Calculated properties

| formula | system | theory | remark | reaction energy without zero-point or thermal corrections [eV] | ΔG_rxn (200 °C, each gas at 1 bar) [eV] | ΔG_rxn (300 °C, each gas at 1 bar) [eV] | ΔG_rxn (400 °C, each gas at 1 bar) [eV] |
|---|---|---|---|---|---|---|---|
| the reaction CoCp(CO)2(g) + 1/2 CH3CH(CH3)OH(g) → Co(s) + CpH(g) + 1/2 CH3C(CH3)O(g) + 2 CO(g) | - | optB88-vdW//rev-vdW-DF2 | this method missed its lab check, putting depositions too far uphill | 2.02 | 0.39 | 0.09 | -0.21 |
| reaction Cu(acac)2(g) + [Al(N(CH3)2)3]2(g) → Cu(s) + 2 Al(N(CH3)2)2(acac)(g) + 2 CH3NCH2(g) + H2(g) | acac: acetylacetonate | RPBE//rev-vdW-DF2 | this method missed its lab check, putting depositions too far uphill | -1.10 | -3.87 | -4.37 | -4.86 |